- ScSe (space group P63mc): PBE+D3(BJ) density of states within about 0.2 eV of the Fermi level 1.726 states/eV per atom, mean Fermi velocity 1.400 10⁵ m/s, energy relative to the P-3m1 structure 357.7 meV/atom
- In4AuNi6Pd (space group Pmm2, no. 25): SevenNet-0 (machine-learned potential) volume 16.7 Å³ per atom